Nb5Cu (space group P4/mmm), (110) surface plane, 9.3 Å thick film
functional: HSE06
WF: 4.5 eV